{"formula": "diamond cubic Si", "sg": "Fd-3m", "case": "Se on Si's site next to Se on Si's site, charge +1, spin 1/2, about D3d symmetry, nucleus: Se with 3 Si at 2.40 Å, part of the defect, 2.4 Å from the atom with the most spin, mean of 2 alike", "xc": "DFT-HSE06", "remark": "probably depends on the cell's size; sensitive to the k-mesh", "net spin within the atom's Voronoi cell [electrons]": 0.017, "net s-electron spin within the atom's projector augmented-wave sphere [electrons]": 0.018, "p contribution to the site's PAW-sphere spin magnetisation [electrons]": -0.009, "d-orbital spin population in the atom's PAW sphere [electrons]": 0.002}
{"formula": "Al0.25Ga0.75N with Si3N4 films on its polar faces", "case": "Si atom (bonded to 3 N at 1.73 to 2.10 Å and 1 Ga at 2.53 Å; 2.5 Å from the defect's centre; 1.7 Å into the amorphous Si3N4 from the interface at the metal face (0001) of Al0.25Ga0.75N) at a Ga dangling bond (backed by three N) (charge -1; 0.5 Å into the Al0.25Ga0.75N from the interface at the metal face (0001) of Al0.25Ga0.75N) in a stack", "xc": "r²SCAN ΔSCF on HSE06 geometries", "remark": "atoms' shifts narrowly missed their lab check; one small model of the interface; the defect has rebonded away from its first site; the frozen core made Si's shifts 12% too large in test molecules", "Si 2p binding energy shift relative to the average inside the defect-free amorphous Si3N4 [eV]": -0.96}
{"formula": "clean C54-TiSi2(001)", "case": "O atom (bonded to S, and to Ti of the surface) of intact adsorbed SO2, 0.64 nm⁻² coverage", "xc": "r²SCAN ΔSCF on r²SCAN+rVV10 geometries", "remark": "its lab check passed, but had no case like this; the thin slab distorts; the surface is metastable, as it has a lower form; at best metastable, as a reacted form is lower", "O 1s core-level binding energy (CLBE, Fermi-level reference, aligned to one measured peak) [eV]": 531.58}
{"formula": "O_i near the interfaces of HfO2 with a SiO2 interlayer on Si(110)", "case": "4.0 Å into the amorphous HfO2 from interface 3, the second interface of SiO2 with HfO2, bonded to 2 Hf + 1 O at charge 0, bonded to 3 Hf at charge -2", "xc": "DFT-r2SCAN", "remark": "one site in one model; shallow levels aren't counted; the defect moves or rebonds away from this site; its depth differs with its charge", "charge state stable for all Fermi levels in the Si band gap [e]": -2}
{"formula": "bare amorphous Al2O3", "case": "etch step COF2(g) → COF (on 1 Al and 1 O) + F (on 1 Al), with the surface's O-Al parted (COF2 breaking its C-F bond), 1.11 nm² cell", "xc": "r²SCAN+rVV10", "remark": "one patch of a glass that a learned potential made", "zero-point energy correction to the reaction energy relative to the separated reactants [eV]": 0.06}
{"formula": "NH2 on clean TiC(100)", "case": "non-dissociative adsorption, θ = 0.82 nm⁻²", "xc": "rev-vdW-DF2", "remark": "the same calculation in r2SCAN+rVV10 missed its lab check", "adsorption energy, negative when adsorption is favourable [eV]": -2.41}
{"formula": "a free-standing (010) film of 6 cation layers cut from non-polar orthorhombic (Pbcn) ZrO2", "case": "indexed on a 5.0 × 5.6 × 5.2 Å cell, with 1 H2O taken up on each face per 26 Å² cell", "xc": "LDA on r²SCAN+rVV10 geometries", "remark": "not checked against measurements; the Pbcn crystal isn't quite a minimum; it may have no barrier to the lower form; sensitive to the arrangement of H; only metastable", "magnitude of the vacuum-level offset between the two faces [eV]": 0.01}
{"formula": "ZrHBr3* → ZrBr3* + H* on the Al-terminated D0₂₃ ZrAl3(110) surface", "xc": "RPBE//rev-vdW-DF2", "remark": "this method puts whole depositions too far uphill", "reaction energy E_rxn, non-interacting separate adsorbates [eV]": 0.47}